Within r2SCAN meta-GGA, an O atom (bonded to 1 In, 1 Ga and 2 Zn; 3.31 Å from the defect) at an O vacancy holding one H (charge +1; as H on metal; the missing O was bonded to 1 In and 2 Ga; nearest metals In at 2.0 Å, Ga at 2.7 Å, Ga at 2.9 Å, Zn at 3.2 Å and Zn at 3.3 Å) in amorphous InGaZnO4 of low density (4.75 g/cm³) (remark: not checked against measurements; a learned potential made the glass; includes a lasting rearrangement of the glass; without the cell's charged background, about 0.2 eV higher per unit of positive charge; with the core hole its sign may differ) is found to have an initial-state O 1s binding-energy shift (relative to its element's mean in the defect-free film) of 0.43 eV and an initial-state O 1s binding-energy shift (relative to the same atom without the defect) of -0.16 eV.